Simulation summary

cobalt substituted for silicon at the coincidence interface between silicon-terminated CoSi2(111) and titanium (0001), one antisite atom per 0.86 nm², matched at 7:12 surface cells, rotated by 10.9°, Ti strained by -2.2% and -2.2%
functional: RPBE
remark: not checked against measurements; an idealized interface, with no sites tried inside the Ti; the partner has distorted; the interface was relaxed in a higher electronic state
solute segregation energy to the energetically preferred site from a substitutional site in bulk CoSi2 (negative if bound): -0.19 eV

Ag substitution for Si at the Σ11 (113)[1-10] symmetric tilt GB in fluorite CoSi2, one solute atom per 0.94 nm²
functional: RPBE
remark: not checked against measurements
solute segregation energy to the energetically preferred site from a substitutional site in bulk CoSi2 (negative if bound): -1.34 eV

Cl substituting for Si at the coincidence interface of Si-terminated CoSi2(111) with N-terminated WC-type TaN(0001), substituting on the most open Si site, one solute atom per 0.86 nm², matched at 7:12 surface cells, rotated by 10.9°, TaN strained by -2.2% and -2.2%
functional: r²SCAN
remark: not checked against measurements; an idealized interface, with no sites tried inside the TaN; a lower structure may exist; the clean interface may be only metastable
E_seg vs. substitutional solute in bulk CoSi2 (E_seg < 0: segregation favored): -1.00 eV

Si substituting for Co at the coincidence interface of Si-terminated CoSi2(111) with bcc Ta(110), substituting on the most open Co site, one antisite atom per 1.22 nm², matched at 5:8 surface cells, rotated by 24.7°, Ta strained by 0.5% and -1.5%
functional: r²SCAN
remark: not checked against measurements; an idealized interface, with no sites tried inside the Ta
E_seg vs. substitutional solute in bulk CoSi2 (E_seg < 0: segregation favored): -0.04 eV

Si substituting for Co at the coincidence interface of Si-terminated CoSi2(111) with β-Si3N4(0001), one antisite atom per 0.49 nm², matched at 4:1 surface cells, rotated by 0°, Si3N4 strained by -1.2% and -1.2%
functional: r²SCAN
remark: not checked against measurements; an idealized interface, with no sites tried inside the Si3N4
solute segregation energy to the energetically preferred site from a substitutional site in bulk CoSi2 (negative if bound): -0.92 eV

As substituting for Si at the coincidence interface of Si-terminated CoSi2(111) with two sheets of graphene, substituting on the most open Si site, one solute atom per 1.10 nm², matched at 3:7 surface cells, rotated by 10.9°, graphene strained by 0.1% and 0.1%
functional: r2SCAN+rVV10
remark: not checked against measurements; an idealized interface, with no sites tried inside the graphene
E_seg vs. substitutional solute in bulk CoSi2 (E_seg < 0: segregation favored): -1.37 eV

chlorine substituted for silicon at the coincidence interface between silicon-terminated CoSi2(111) and ruthenium (0001), one solute atom per 0.86 nm², matched at 7:13 surface cells, rotated by 5.2°, Ru strained by 2% and 2%
functional: r²SCAN
remark: not checked against measurements; an idealized interface, with no sites tried inside the Ru
solute segregation energy to the energetically preferred site from a substitutional site in bulk CoSi2 (negative if bound): -0.53 eV

S substituting for Si at the coincidence interface of Si-terminated CoSi2(111) with N-terminated wurtzite AlN(000-1), substituting for Si 1.4 Å from the interface plane, one solute atom per 1.10 nm², matched at 9:13 surface cells, rotated by 13.9°, AlN strained by 0.7% and 0.7%
functional: r²SCAN
remark: not checked against measurements; an idealized interface, with no sites tried inside the AlN; the solute relaxes over 1 Å off that site
E_seg vs. substitutional solute in bulk CoSi2 (E_seg < 0: segregation favored): 0.22 eV